tetragonal ordered BaZr0.5Ti0.5O3 (P4/mmm), at 4 GPa / rev-vdW-DF2 (remark: doubtful) / electron effective mass: 0.67 m₀